According to HSE, a H interstitial defect (Hᵢ) in quartz (silica) (P3₂21) (total magnetization (μB): 0 for q = +1, 1 for q = 0) (remark: one charge is never the lowest (negative U); the carrier changes its orbital on the way; one vibration describes it poorly; from an extrapolated curve; such barriers missed their lab check, and real ones can be far lower) has a Marcus activation energy for electron capture by the defect in charge state +1 of 0.33 eV and an Eb (Marcus), hole capture, q = 0 of 0.04 eV.